| Crystal | Symmetry | Case | Method | Remark | Zero-field splitting D (spin-spin part only) [MHz] | Size of the zero-field splitting E (spin-spin part only) [MHz] |
|---|---|---|---|---|---|---|
| 4H-SiC | No. 186 | Mg dopant on a Si site neighboring a B dopant on a Si site, 4H polytype, q = -1, S = 1, Si(k)–Si(k) sites, near-C1 symmetry | PBEsol on HSE06 geometries | such values missed their lab check; the ground state is unsure; not corrected for spin contamination; D's sign means little | 1575 | 446 |
| C | Fd-3m | Al on C's site next to Be on C's site, charge +1, spin 1, about C3v symmetry | PBEsol on HSE06 geometries | such values missed their lab check; not corrected for spin contamination | 1145 | 0.00 |
| β-Ga2O3 | No. 12 | N dopant on an O site neighboring a Li dopant on a Ga site, charge +1, spin 1, on the Ga site with 4 O at a mean 1.84 Å and the O site with 3 Ga at a mean 1.91 Å, about C1 symmetry | DFT-HSE06 | such values missed their lab check; not corrected for spin contamination | 40075 | 162 |